First-principles data

## BaSrCdF6 in Imm2, no. 44
evGW0@r²SCAN results
calculated smallest direct gap: 8.551 eV

## LaYTa2O8 in C2
HSE06 hybrid DFT results
calculated smallest direct gap: 5.853 eV

## LaLuY2O6 in Pm, no. 6, ε_[100] = +0.5%, uniaxial
HSE06 hybrid DFT results
calculated smallest direct gap: 5.519 eV

## Sc4In3N7 in R3m, no. 160
GW (G0W0@r²SCAN) results
calculated smallest direct gap: 2.380 eV

## Zr2N2Se in P6_3/mmc, no. 194, (0001) plane strained biaxially by +1%, remaining dimensions unchanged
HISS results
calculated smallest direct gap: 2.889 eV
energy relative to the unstrained cell: 3.903 meV/atom
mean in-plane stress, positive in tension: 4.049 GPa

## Na2Cu2ZrO4 in C2/m, no. 12
HLE17 results
calculated smallest direct gap: 2.865 eV

## SrAl2P2 in P6_3/mmc, no. 194
optPBE-vdW results
calculated smallest direct gap: 1.401 eV

## Sr2Li2SSeF2 in P4mm
PBEsol0+SOC results
calculated smallest direct gap: 4.793 eV